Simulation summary

Compound; Symmetry; Case; Theory; Remark; Result
cubic K2MnH6; Fm-3m, No. 225; -; r2SCAN; -; "VRH Poisson's ratio 0.264; longitudinal wave velocity of the polycrystalline aggregate 4.177 km s⁻¹; shear sound speed (polycrystalline) 2.367 km s⁻¹; Debye temperature derived from elastic moduli 320.2 K"
monoclinic K2Te5; C2/m, No. 12; substitutional Sb on the Te site (Sb_Te) (4-fold site), substituted fraction x = 1/20; r2SCAN; -; energy of substitution 0.73 eV
monoclinic ordered SnSSe0.75Te0.25; Cm, No. 8; -; HSE06; -; "calculated max. energy gap near E_F 0.769 eV; calculated HOMO-LUMO energy gap ΔE_HL 0.769 eV"
hexagonal Ag3Al; P-6m2, No. 187; -; r2SCAN; doubtful; average Fermi velocity 11.88 10⁵ m/s
tetragonal VGe2; I4/mmm, No. 139; -; HSE06; -; electronic density of states near the Fermi level (within about 0.4 eV) 0.343 states/eV per atom
AgIn4; I4/mmm; neutral C interstitial, 25-atom cell; MS-PBEl; doubtful; electronic density of states near the Fermi level (within about 0.4 eV) 0.376 states/eV per atom
orthorhombic Na3Ca2TaO6; Fddd, No. 70; neutral Ca vacancy (V_Ca), relative to the pure elements, supercell of 24 atoms; r2SCAN; -; defect formation enthalpy ΔH_f 9.41 eV
orthorhombic HfTi2GeO8(010) slab; Immm, No. 71; 9.7 Å thick; HISS; -; CBM depth below vacuum 5.22 eV
MgCdZnS3; Cm; neutral S vacancy (next to 1 Cd, 2 Mg and 1 Zn), 36-atom cell; r2SCAN; -; "average outward breathing displacement of the defect's nearest neighbours -0.269 angstrom; maximum host-atom displacement 0.797 angstrom"
GaAl3PSb3; R3m; (11-20) surface, 8.5 Å film; r2SCAN; -; γ_surf 0.57 J m⁻²
rhombohedral SrMnF6(11-20) slab; R-3m, No. 166; 10.7 Å thick; HSE06; -; γ_surf 0.18 J m⁻²
Ga2Al2B2As5P; C2; -; PBEsol; doubtful: it relaxed to a cell whose proportions differ from the given one's by over 8%; formation energy per atom -0.11 eV per atom
Cs2MgI4; I4/mmm; (100) surface, 11.6 Å film; r2SCAN; -; γ_surf 0.12 J m⁻²
monoclinic Sn5Se6(010) slab; C2/m, No. 12; 12.3 Å thick; LDA; -; calculated electronic band gap 0.00 eV
orthorhombic CsNaTiO3; Cmcm, No. 63; substitutional S on the O site (S_O) (6-fold site), substituted fraction x = 1/18; HSE06; -; "calculated max. energy gap near E_F 4.398 eV; calculated HOMO-LUMO energy gap ΔE_HL 4.398 eV"
SnCo3Ge2; P6/mmm; neutral Sn vacancy, 36-atom cell; PBEsol; -; "electronic density of states near the Fermi level (within about 0.4 eV) 0.795 states/eV per atom; spin polarization around the Fermi energy -13.04 %; total spin moment m_s of the cell 1.657 μ_B; largest single-site spin moment (m_max) 0.273 μ_B"